Simulation summary

We ran r²SCAN on the (001) facet of tetragonal scandium iron phosphide ScFe4P2 (P42/mnm) (d_slab = 8.8 Å) and found that its net magnetic moment μ is 1.48 μB/atom.
When a gold-for-molybdenum substitution (Au_Mo) in orthorhombic MoB (x_Au = 7.14%) is calculated with AM05, the near-Fermi-level density of states (DOS, window half-width ≈ 0.4 eV) is 0.437 states/eV per atom.
We ran r²SCAN on a (010) film of TiSiO4 (about 9 Å thick (on the ordered crystal's own axes), with Se for the outermost O) and found that its near-Fermi-level density of states (DOS, window half-width ≈ 0.2 eV) is 0.229 states/eV per atom, its spin polarization ratio near the Fermi energy is 63.11 % and its largest atomic spin magnetic moment is 0.553 μB.
We ran r²SCAN on a gallium-for-zinc substitution (Ga_Zn) in tetragonal intermetallic Fe3ZnAl4 (P4/mmm) (substituted fraction x = 1/4) (remark: doubtful) and found that its near-Fermi-level density of states (DOS, window half-width ≈ 0.4 eV) is 0.519 states/eV per atom, its spin polarization ratio near the Fermi energy is 0.01 %, its net spin magnetisation per cell is 7.21 μB and its largest atomic spin magnetic moment is 2.475 μB.
When trigonal intermetallic Ta4Mn6NiAu (P-3m1) is calculated with HSE, the near-Fermi-level density of states (DOS, window half-width ≈ 0.4 eV) is 0.547 states/eV per atom and the energy of mixing ΔE_mix (reference states: Ta2Mn3Au and Ta2Mn3Ni, both in space group P63/mmc) is 4.580 meV atom⁻¹.
When a neutral Ca vacancy (site 2 of 2) in Ca3Pt4Ga4 (I-42m) (33-atom cell) is calculated with r²SCAN, the average outward breathing displacement of the defect's nearest neighbours is -0.054 Å and the greatest distance moved by any host atom is 0.388 Å.
When the (110) facet of tetragonal intermetallic CrIr2Zn (P4/mmm) (d_slab = 7.7 Å) is calculated with r²SCAN, the vacuum work function is 5.02 eV.
When a sulfur-for-phosphorus substitution (S_P) in rhombohedral lithium strontium silver phosphide Li2SrAg2P2 (R-3m) (substituted fraction x = 1/8) is calculated with GGA-PBEsol, the near-Fermi-level density of states (DOS, window half-width ≈ 0.4 eV) is 0.150 states/eV per atom.
We ran r²SCAN on a nitrogen-for-oxygen substitution (N_O) (2-fold site) in trigonal rubidium sodium ruthenium oxide Rb3NaRu2O8 (P-3m1) (substituted fraction x = 1/24) and found that its calculated HOMO-LUMO energy gap ΔEHL is 0.000 eV.
When a neutral Ti-on-Nb antisite in TiNbMoGa (P4mm) (32-atom cell) is calculated with r²SCAN, the near-Fermi-level density of states (DOS, window half-width ≈ 0.4 eV) is 0.500 states/eV per atom.
When the (11-20) surface of PbCdSTe (R3m) (6.3 Å film) is calculated with AM05, the electron affinity is 3.01 eV.
When monoclinic intermetallic W4Mo3 (C2/m) is calculated with HSE (remark: doubtful: it includes the strain energy of another functional's geometry), the ΔEf is 0.00 eV atom⁻¹.